Computed values

- substitutional Bi on the Ti site in amorphous TiB₂, avg. over sites: PBEsol on r2SCAN geometries (remark: not checked against measurements; a learned potential made the glass; some hops differ from the host atom's; only 2 sites gave a value; sites were chosen for an easy hop of the host's atom) Ea(vacancy hop) − Ea(Ti self-hop), from barrier difference minus vacancy binding -0.78 eV